Computed values

HSEsol predicts that Mg3Te2Se (Cc) has a calculated E_g (direct) of 3.13 eV, a calculated fundamental gap including spin–orbit effects of 2.90 eV, a density of 3.70 g/cc and an energy above the convex hull of competing phases of 20 meV atom⁻¹. r2SCAN meta-GGA predicts that Nb5LiC4O2 (P-3m1) has a density of 7.00 g/cc, an energy above the convex hull of competing phases of 73 meV atom⁻¹, an E_coh of 7.05 eV per atom and a density of states at the Fermi level of 0.31 per eV per atom. r2SCAN meta-GGA predicts that gallium monophosphide (GaP) (P63/mmc) has a bulk modulus B of 97 GPa. When GaP (zincblende, F-43m) is measured, the bulk modulus is 88 GPa. r²SCAN's bands fitted to HSE06's (with spin-orbit coupling) predicts that NbAu2AgTe4 (P-42m) (temperature: 900, bands: hse06, carriers: electrons, doping: 19) has a HSE06 band gap of the underlying bands, including spin–orbit coupling of 1.37 eV. r2SCAN meta-GGA gives PtRh3Zr3YSb4 (R3m) a shear modulus of 65 GPa and an elastic modulus of 167 GPa. r2SCAN meta-GGA predicts that the (100) surface of CdSbAs (Pna21) has an ionization potential (IP) of 4.70 eV. r2SCAN meta-GGA predicts that Ba3TiO5 (Amm2) has a maximum thickness-extensional electromechanical coupling k_t² of 17.0 %, a maximum longitudinal piezoelectric strain coefficient of 49.6 pC/N, an e_33,max of 4.39 C/m2, a maximum effective transverse piezoelectric coefficient e31,f of 3.32 C/m2, a piezoelectric voltage coefficient g_33 along the direction of its maximum of 51.9 mV m/N and a largest ratio of the squared effective piezoelectric coefficient e31,f to the absolute permittivity of 11.5 GPa. r2SCAN meta-GGA predicts that rhombohedral lanthanum aluminium oxide has an average sound velocity v_m of 4.50 km s⁻¹, a longitudinal sound velocity along the fastest direction of 8.08 km s⁻¹, a lowest elastic wave velocity along any direction of 3.09 km s⁻¹, a polycrystalline specific acoustic impedance ρv_L of 47.6 MRayl and an amorphous limit of the lattice thermal conductivity at 300 K from the Cahill model of 1.37 W/m-K. r2SCAN meta-GGA gives the (1 0 0) surface of ordered Ga0.25Al0.75As (P-4m2) an E_surf of 0.82 J/m^2. r2SCAN meta-GGA predicts that TaSnInO6 (P42nm) has a bulk modulus B of 211 GPa. r2SCAN meta-GGA gives the (4 0 1) surface of magnesium silicon arsenide (MgSiAs2) (C222) an E_surf of 0.76 J/m^2. r2SCAN meta-GGA predicts that PbHfLuC (P63mc) has a lowest principal value of ρ_e-ph at 300 K from the r2SCAN functional of 11.25 μΩ·cm, a resistivity ratio of the least conductive to the most conductive direction at the r2SCAN level of 12.95, a r2SCAN electron-phonon resistivity at 77 K in the Ziman approximation of 2.61 μΩ·cm, a r2SCAN relative temperature coefficient of the electron-phonon resistivity, d(ln ρ)/dT, at 300 K of 0.386 % per K, a τ_Drude (300 K, r2SCAN) of 19.5 fs and a r2SCAN plasma frequency of 3.93 eV.